Calculated properties

| crystal | space group | case | method | lowest optical phonon frequency at Γ (imaginary shown as negative) [1/cm] |
|---|---|---|---|---|
| wolframite-type scandium orthotantalate | - | (010) biaxial strain, ε∥ = +1.5%, ε⊥ = 0 | HSE12s | 117.6 |
| Sc3GaO | P63/mmc, #194 | - | DFT-PBEsol | 79.77 |
| BaRh2GaAs | I4mm, #107 | (100) in-plane biaxial strain of +0.5% | SevenNet-0 (machine-learned potential) | 59.04 |
| CsRbBi2S4 | C2, #5 | under +2.4% shear between [100] and [010] | DFT-PBEsol | 33.70 |